Computed values

With r2SCAN+rVV10, we obtain for an isolated Mo adatom on Ru(0001) under 3% biaxial tensile strain a minimum adatom–Ru distance at the TS of the lowest-barrier hop of 2.24 angstrom, a saddle-point height over the outermost atom of the clean surface, lowest-energy hopping path of 1.57 angstrom, a Bader charge at the saddle point of the lowest-barrier hop of 0.48 e and an abs(ms) of the adatom from Hirshfeld partitioning, saddle point of the lowest-barrier hop of 0.00 μB.